Calculated properties

compound; symmetry; system; theory; mean atomic volume [Å³ per atom]
Ni2S3; R-3m; at 4.5 GPa; rev-vdW-DF2; 14.1